DFT results

| Crystal | Symmetry | System | Functional | Remark | Result |
|---|---|---|---|---|---|
| monoclinic HfO₂ | P2₁/c | C–In complex (C_O–In_Hf), charge 0, at a 3-fold site of O, C1 symmetry, local vibrational mode: the only one, mainly a stretch of O-C | PBEsol at r2SCAN's lattice | its lab check passed, but had no case like this | harmonic wavenumber 940 cm-1 |
| clean 2×1-reconstructed Ge(001) surface | - | band of the Si-H stretch of SiH3 bonded to Si (the higher in wavenumber of 2 such; one mode per cell) at the reacting site after the step Si2H6(g) → Si2H5* + H* (at neighbouring atoms of two dimers in one row (bare Ge and bare Ge)), cell covering 2.6 square nanometres | r2SCAN+rVV10 | the product may have lower forms | harmonic wavenumber 2198 cm-1; anharmonic wavenumber (Morse estimate) 2120 cm-1; harmonic wavenumber with D in place of H 1578 cm-1 |
| Si₃N₄ (amorphous, surface NH₂: 4.3 nm⁻², surface NH: 4.3 nm⁻²) | - | band of the antisymmetric N-H stretch of hydrogen-bonded NH2 bonded to Si (one mode per cell), cell covering 1.2 square nanometres | r2SCAN+rVV10 | such values missed their lab check in r2SCAN+rVV10; one small patch, and a learned potential made the glass | harmonic wavenumber 3645 cm-1; harmonic wavenumber with D in place of H 2692 cm-1 |
| 2×1-reconstructed (100) face of silicon with one chlorine atom chemisorbed on every dimer atom | - | band of the Si-Cl stretch of Cl bonded to Si (mixed with the motion of the slab's own bonds; the higher in wavenumber of 2 such; one mode per cell), cell covering 1.2 square nanometres | DFT-PBEsol | - | harmonic wavenumber 578 cm-1 |
| (101)-oriented alpha-cristobalite SiO₂ with 4.9 Q3 Si-OH surface sites per nm² | - | gain peak (mostly the Si-O stretch of O bonded to two Si) in the infrared difference spectrum (after less before, reacting groups only, field normal to the surface, 20 cm-1 line width) of the step O-H* + SiH3(NiPr2) → O-SiH3* + HNiPr2, cell covering 1.6 square nanometres | r2SCAN+rVV10 | such values missed their lab check in r2SCAN+rVV10; the product may have lower forms | harmonic wavenumber 1153 cm-1 |
| surface-hydroxylated α-Al₂O₃(0001) with bridge-bonded OH at an areal density of 15.3 nm⁻² | - | loss peak (mostly the O-H stretch of OH bonded to two Al; the lower in wavenumber of 2 such) in the infrared difference spectrum (after less before, reacting groups only, field normal to the surface, 20 cm-1 line width) of the step O-H* + MoF6 → O-MoF5* + HF, cell covering 1.4 square nanometres | r2SCAN+rVV10 | such values missed their lab check in r2SCAN+rVV10; the product may have lower forms | harmonic wavenumber 3811 cm-1 |
| ZnGaInO₄ | P2/m | Mg–Si complex (Mg_Zn–Si_Ga), Ga and Zn ordered in rows, charge +1, C1 symmetry, local vibrational mode: the 3rd highest of 4, mostly of atoms other than the defect's Si | DFT (r2SCAN) | its lab check passed, but had no case like this | harmonic wavenumber 809 cm-1; harmonic wavenumber (³⁰Si in place of ²⁸Si at the defect's Si) 807 cm-1 |
| gaseous IrCl(OH)⁻ | - | triplet, anion of: chloro(hydroxo)iridium | ωB97X-D3(BJ) | - | harmonic wavenumber (mode 1 of 6 in ascending order) 114 cm-1; harmonic wavenumber (mode 2 of 6 in ascending order) 127 cm-1; harmonic wavenumber (mode 3 of 6 in ascending order) 330 cm-1; harmonic wavenumber (mode 4 of 6 in ascending order) 570 cm-1; harmonic wavenumber (mode 5 of 6 in ascending order) 729 cm-1; harmonic wavenumber (mode 6 of 6 in ascending order) 3832 cm-1 |
| bixbyite In₂O₃ | - | vacancy–H complex (V_In–Hᵢ), charge -2, C1 symmetry, local vibrational mode: the highest of 3, mainly a stretch of O-H | HSE06 at r2SCAN's lattice | rough, as the stretch pulls hard on its neighbours | harmonic wavenumber 3431 cm-1 |
| gaseous CoI2 | - | name: cobalt diiodide | ωB97X-D3(BJ) | - | harmonic wavenumber (mode 1 of 4 in ascending order) 51 cm-1; harmonic wavenumber (mode 2 of 4 in ascending order) 53 cm-1; harmonic wavenumber (mode 3 of 4 in ascending order) 162 cm-1; harmonic wavenumber (mode 4 of 4 in ascending order) 364 cm-1 |
| 2H-MoS₂ | P6₃/mmc | O–Ta complex (O_S–Ta_Mo), 2H polytype, at the measured lattice, charge -1, Cs symmetry, local vibrational mode: the 3rd highest of 3 | DFT (r2SCAN) | may lie within the host's longitudinal optical band | harmonic wavenumber 486 cm-1 |
| HfSiO4 | I41/amd | vacancy of O next to interstitial H, charge +1, Cs symmetry, local vibrational mode: the highest of 2, mainly a stretch of Si-H | RPBE at r2SCAN's lattice | the H fills the vacancy; rough, as the stretch pulls hard on its neighbours | harmonic wavenumber 2053 cm-1 |
| wurtzite GaN | - | F–H complex (F_N–Hᵢ), charge +1, C1 symmetry, local vibrational mode: the 2nd highest of 4 | HSE06 at r2SCAN's lattice | - | harmonic wavenumber (72-site cell, one k-point) 1032 cm-1 |
| OH-covered β-Ga₂O₃(010) with 5.8 terminal OH nm⁻² and 5.8 bridging OH nm⁻² | - | band of the bend of OH bonded to two Ga (the 6th highest in wavenumber of 6 such; 2 modes per cell), cell covering 1.4 square nanometres | r2SCAN+rVV10 | such values missed their lab check in r2SCAN+rVV10; noisy force constants | harmonic wavenumber (intensity-weighted mean) 635 cm-1 |
| 4H-SiC | - | Ga–H complex (Ga_Si–Hᵢ), 4H polytype, charge 0, C1 symmetry, local vibrational mode: the highest of 3, mainly a stretch of C-H | DFT (r2SCAN) | rough, as the stretch pulls hard on its neighbours | harmonic wavenumber 2958 cm-1; harmonic wavenumber (D in place of the defect's H) 2163 cm-1; harmonic wavenumber (¹³C in place of ¹²C at a C 1.10 Å from the defect's H) 2951 cm-1 |
| bare molybdenum (110) substrate | - | band of the symmetric Mo-N stretch of NH2 bonded to two Mo (mixed with the skeletal bend at Mo bonded to 10 Mo and N; one mode per cell) at the reacting site after the step NH3 → NH2* + H* (NH3 dissociates at a bond to H), cell covering 1.1 square nanometres | r2SCAN+rVV10 | such values missed their lab check in r2SCAN+rVV10; the product may have lower forms | harmonic wavenumber 522 cm-1; harmonic wavenumber with D in place of H 494 cm-1 |
| h-BN | - | H interstitial, at the measured lattice, charge +1, C3v symmetry, local vibrational mode: the only one, mainly a stretch of N-H | DFT (r2SCAN) | - | harmonic wavenumber 3173 cm-1; harmonic wavenumber (D in place of the defect's H) 2311 cm-1; harmonic wavenumber (¹⁵N in place of ¹⁴N at an N 1.04 Å from the defect's H) 3167 cm-1 |
| ordered Hf₀.₅Zr₀.₅O₂ | Pc | Si–vacancy complex (Si_Hf–V_Zr), polar orthorhombic phase, Hf and Zr in alternate (001) planes, charge -4, C1 symmetry, local vibrational mode: the highest of 4, mainly a stretch of O-Si | PBEsol at r2SCAN's lattice | its lab check passed, but had no case like this | harmonic wavenumber 1025 cm-1 |